Simulation summary

MoS2, 2D slab, under +1.2% of biaxial strain in its plane by DFT (PBEsol) => CBM depth below vacuum 4.38 eV
ordered GaP0.5As0.5 (110) (Pmc2_1, no. 26), 3.4 Å film by HSE06@PBE => CBM depth below vacuum 3.17 eV
LiAlO2 (P41212), (001) surface, 7.8 Å film by DFT-LDA => CBM depth below vacuum 2.88 eV
WMoS2Se2 (Cm), sheet, 2 layers by DFT-LDA (remark: doubtful) => CBM depth below vacuum 4.22 eV